Calculated properties

When BaGeAsP [I2$_1$2$_1$2$_1$] is calculated with r2SCAN meta-GGA, the mean distance from As to its 2 nearest neighbours is 2.428 Å.